{"compound": "Sr2BiIrO6", "space_group": "R-3, no. 148", "system": "(0001) surface, outermost layer a half-occupied layer of Bi, subsurface Sr", "method": "r2SCAN", "vacuum work function [eV]": 3.28}
{"compound": "ThCr2B6", "space_group": "Immm", "system": "(011) surface, ending in B over Th", "method": "r2SCAN", "vacuum work function [eV]": 3.27}
{"compound": "Cu10Hg3Zn2Sn5S20", "space_group": "C2, no. 5", "system": "(11-4) surface, outermost layer Cu10S10, subsurface Hg3Zn2Sn5S10", "method": "r2SCAN", "vacuum work function [eV]": 5.65}
{"compound": "In3VO6", "space_group": "R-3, no. 148", "system": "(10-11) surface, outermost layer O, subsurface In, O and InO2", "method": "r2SCAN", "vacuum work function [eV]": 5.02}